InGaZnO₄ (amorphous, quench rate = 270 K/ps), In atom (bonded to 5 O; 2.72 Å from the defect) at interstitial H (charge -1; as a hydroxyl; nearest metals Ga at 2.5 Å, Ga at 2.6 Å, Zn at 2.6 Å, In at 2.7 Å and Ga at 2.8 Å) by r2SCAN (remark: such values missed their lab check, which had only other elements; a learned potential made the glass; it may ionize in a larger cell; metals trap two of the electrons, and in HSE06 such forms are almost never as stable as charge +1; includes a lasting rearrangement of the glass) -> ¹¹⁵In nuclear quadrupole coupling constant (C_Q) -180 MHz, asymmetry η_Q of the quadrupole coupling tensor 0.59